[PET-OMat-S (machine-learned potential)] Sc5ZrRh4 (P4/mmm): G_VRH = 54.32 GPa, Hill-averaged Young's modulus = 139.9 GPa, second-order elastic constant C11 = 209.7 GPa, second-order elastic constant C12 = 68.29 GPa, second-order elastic constant C13 = 67.93 GPa, second-order elastic constant C33 = 167.8 GPa
[SevenNet-0 (machine-learned potential)] Cs2GeSeTe (P2_1/m): G_VRH = 4.09 GPa, Hill-averaged Young's modulus = 10.51 GPa, VRH Poisson's ratio = 0.285, longitudinal sound speed in the polycrystalline material = 1.859 km s⁻¹, speed of sound (shear waves, polycrystal) = 1.019 km s⁻¹, ΘD (elastic) = 94.40 K